Computed values

Q: What does GFN1-xTB (tight binding) give for AgCuCl2 (space group P3m1) ((0001)-plane biaxial strain: +3.6%)?
A: The energy relative to the unstrained structure is 9.620 meV per atom and the mean in-plane normal stress in the tension-positive convention is 1.843 GPa.

Q: What does PET-OMAD-S+D3(BJ) (machine-learned potential) give for YSc4N5 (space group Immm) ((001)-plane biaxial strain: +1.6%)?
A: The energy relative to the unstrained structure is 8.467 meV per atom and the mean in-plane normal stress in the tension-positive convention is 7.085 GPa.